DFT results

amorphous InGaZnO4 of low density (5.24 g/cm³), Zn atom (neighbours O at 1.93, 2.03 and 2.05 Å; H at 1.69 Å; nearest metal Zn at 3.06 Å; 1.69 Å from the defect) at interstitial H (charge -1; as H on metal; nearest metals Zn at 1.7 Å, Zn at 1.8 Å, In at 3.1 Å, In at 3.4 Å and Zn at 3.7 Å) / LAK on r2SCAN geometries (remark: such values missed their lab check; a learned potential made the glass; the structure isn't a minimum in HSE06; usually not the lowest form at this charge; includes a lasting rearrangement of the glass) / quadrupole coupling C_Q of ⁶⁷Zn -19.5 MHz / field-gradient asymmetry η 0.59